Calculated properties

| compound | symmetry | system | theory | remark | result | experimental value |
|---|---|---|---|---|---|---|
| NaCuSc2Te4 | P4/mmm | - | AM05 | - | average DOS within approximately ±0.2 eV of the Fermi level 0.273 states/eV per atom | - |
| cubic Cu1 Hg2 Zr1 | F-43m | +3% biaxial strain in (001), no Poisson relaxation | DFT-PBE | - | average DOS within approximately ±0.2 eV of the Fermi level 0.469 states/eV per atom; mean Fermi velocity ⟨v_F⟩ 5.170 10⁵ m/s; strain energy 19.83 meV/atom; ⟨σ_∥⟩ (tension positive) 5.288 GPa | - |
| tetragonal Cd2 Se3 Sn1 | I4/mmm | - | PW91 | - | average DOS within approximately ±0.2 eV of the Fermi level 0.168 states/eV per atom | - |
| SnGe | Fmmm | +3.6% shear strain between [100] and [010] | DFT-PBE | - | average DOS within approximately ±0.2 eV of the Fermi level 0.413 states/eV per atom; mean Fermi velocity ⟨v_F⟩ 8.596 10⁵ m/s; strain energy 2.989 meV/atom; shear stress 0.962 GPa | - |
| B2 AuZn | - | at 5 GPa | DFT-r2SCAN | - | average DOS within approximately ±0.2 eV of the Fermi level 0.221 states/eV per atom; mean Fermi velocity ⟨v_F⟩ 15.96 10⁵ m/s | - |
| hexagonal Re1 S2 Te2 Zr1 | P-6m2 | at 1 GPa | rev-vdW-DF2 | - | average DOS within approximately ±0.2 eV of the Fermi level 0.943 states/eV per atom | - |
| cubic Zn3 Zr1 | Pm-3m | at the lattice parameters of TiZn3 | WC | - | average DOS within approximately ±0.2 eV of the Fermi level 0.597 states/eV per atom; mean Fermi velocity ⟨v_F⟩ 4.459 10⁵ m/s | - |
| hexagonal Cr3 Fe3 Sn2 | P-6m2 | -1% [0001] uniaxial strain | vdW-DF-cx | - | average DOS within approximately ±0.2 eV of the Fermi level 0.734 states/eV per atom; spin polarization ratio near the Fermi energy 17.45 %; max. atomic spin moment m_s 2.137 μ_B | - |
| OsNi2Si | Fm-3m | - | DFT-PBEsol | - | average DOS within approximately ±0.2 eV of the Fermi level 1.052 states/eV per atom; mean Fermi velocity ⟨v_F⟩ 2.076 10⁵ m/s | - |
| monoclinic Co1 Mn2 Ni1 | P2/m | +2.4% biaxial strain in (001), no Poisson relaxation | DFT-PBEsol | - | average DOS within approximately ±0.2 eV of the Fermi level 1.778 states/eV per atom; mean Fermi velocity ⟨v_F⟩ 2.383 10⁵ m/s; strain energy 24.72 meV/atom; ⟨σ_∥⟩ (tension positive) 15.14 GPa | - |
| beta-ditantalum nitride | - | - | DFT-PBEsol | - | average DOS within approximately ±0.2 eV of the Fermi level 0.348 states/eV per atom | - |
| hexagonal niobium mononitride (NbN) | P63mc | - | DFT-PBE | - | average DOS within approximately ±0.2 eV of the Fermi level 0.298 states/eV per atom; mean Fermi velocity ⟨v_F⟩ 3.187 10⁵ m/s | - |
| tetragonal ordered Ta0.5Nb0.5Co3 | P4/mmm | [110], [001] shear strain component = +1.5% | DFT-PBE | doubtful: the differences between the cells may be largely numerical noise or rounding | average DOS within approximately ±0.2 eV of the Fermi level 1.026 states/eV per atom | - |
| hexagonal ordered W0.5Mo0.5N | P63/mmc | +1% [1-100] uniaxial strain | SCAN | - | average DOS within approximately ±0.2 eV of the Fermi level 0.328 states/eV per atom | - |
| γ′-Ni3Ga | - | - | DFT-PBEsol | - | average DOS within approximately ±0.2 eV of the Fermi level 0.932 states/eV per atom; mean Fermi velocity ⟨v_F⟩ 2.365 10⁵ m/s; spin polarization ratio near the Fermi energy -40.67 %; max. atomic spin moment m_s 0.258 μ_B; directionally averaged bare plasma frequency 4.359 eV; direction-averaged resistivity scaling figure of merit (ρ_0λ) 9.406 10⁻¹⁶ Ω m² | - |
| Pd5PtGe3 | Amm2 | -1.5% biaxial strain in the (001) plane | DFT-PBEsol | - | average DOS within approximately ±0.2 eV of the Fermi level 0.231 states/eV per atom; strain energy 3.600 meV/atom; ⟨σ_∥⟩ (tension positive) -2.445 GPa | - |
| NaLiTi2O4 | C2/m | +2% biaxial strain in the (001) plane, other dimensions held | DFT (LDA) | - | average DOS within approximately ±0.2 eV of the Fermi level 0.474 states/eV per atom | - |
| orthorhombic ordered GaSb0.5PAs0.5 | Imm2 | - | SCAN | - | average DOS within approximately ±0.2 eV of the Fermi level 0.119 states/eV per atom | - |
| rhombohedral ordered Nb0.5Ta0.5C | R-3m | at the lattice parameters of HfTaC2 | DFT-PBE | - | average DOS within approximately ±0.2 eV of the Fermi level 0.380 states/eV per atom | - |
| hcp Tc | P63/mmc | at 5 GPa | SCAN | - | average DOS within approximately ±0.2 eV of the Fermi level 0.935 states/eV per atom; mean Fermi velocity ⟨v_F⟩ 5.555 10⁵ m/s | - |
| hexagonal ordered Pt2Ge0.5Si0.5 | P-6m2 | at the lattice parameters of Co4GeSi | DFT-PBEsol | - | average DOS within approximately ±0.2 eV of the Fermi level 0.381 states/eV per atom | - |
| δ-tantalum mononitride | Fm-3m | - | DFT-PBE | - | average DOS within approximately ±0.2 eV of the Fermi level 0.422 states/eV per atom | - |
| L10 CoNi | - | - | DFT-r2SCAN | - | average DOS within approximately ±0.2 eV of the Fermi level 0.691 states/eV per atom; mean Fermi velocity ⟨v_F⟩ 4.575 10⁵ m/s; spin polarization ratio near the Fermi energy -63.54 %; Hill shear modulus 91.91 GPa; aggregate Young's modulus Y (VRH) 242.4 GPa; elastic stiffness coefficient c11 452.8 GPa | CoNi (fcc, Fm-3m): shear modulus = 69.6 GPa, Young's modulus = 183.4 GPa (tensile test) |
| trigonal Hf1 Sn1 Te4 | P-3m1 | - | rev-vdW-DF2 | - | average DOS within approximately ±0.2 eV of the Fermi level 0.321 states/eV per atom; Hill shear modulus 13.00 GPa; aggregate Young's modulus Y (VRH) 33.55 GPa; elastic stiffness coefficient c11 72.02 GPa; elastic stiffness coefficient c12 23.97 GPa; elastic stiffness coefficient c13 12.81 GPa | - |
| MoReS4 | P-6m2 | - | DFT-r2SCAN | - | average DOS within approximately ±0.2 eV of the Fermi level 0.398 states/eV per atom; spin polarization ratio near the Fermi energy 60.63 %; max. atomic spin moment m_s 0.754 μ_B | - |
| tetragonal Ag1 Al4 Co1 Ni2 | P4/mmm | - | revTPSS | - | average DOS within approximately ±0.2 eV of the Fermi level 0.505 states/eV per atom | - |
| trigonal Mo1 S1 Se3 V1 | P3m1 | ε_biax = -2% in the (0001) plane | r²SCAN+rVV10 | - | average DOS within approximately ±0.2 eV of the Fermi level 0.155 states/eV per atom; spin polarization ratio near the Fermi energy -41.51 %; max. atomic spin moment m_s 0.964 μ_B | - |
| IrWO5 | Amm2 | - | DFT-PBE | - | average DOS within approximately ±0.2 eV of the Fermi level 0.261 states/eV per atom; max. atomic spin moment m_s 0.000 μ_B | - |
| rhombohedral ordered Hf0.4Zr0.6C | R-3m | ε_biax = +1% in the (10-10) plane | DFT-PBE | - | average DOS within approximately ±0.2 eV of the Fermi level 0.150 states/eV per atom; strain energy 3.944 meV/atom; ⟨σ_∥⟩ (tension positive) 4.926 GPa | - |
| cubic tetranickel nitride | - | - | DFT-r2SCAN | - | average DOS within approximately ±0.2 eV of the Fermi level 1.382 states/eV per atom; spin polarization ratio near the Fermi energy -69.50 %; max. atomic spin moment m_s 0.812 μ_B | - |
| ordered Hf0.5Ti0.5SSe | - | isolated sheet, in-plane strain: +1%, biaxial | DFT-PBE | doubtful | average DOS within approximately ±0.2 eV of the Fermi level 0.099 states/eV per atom | - |
| orthorhombic Mo1 Si4 Ti2 Zr1 | Pmm2 | - | PW91 | - | average DOS within approximately ±0.2 eV of the Fermi level 0.596 states/eV per atom | - |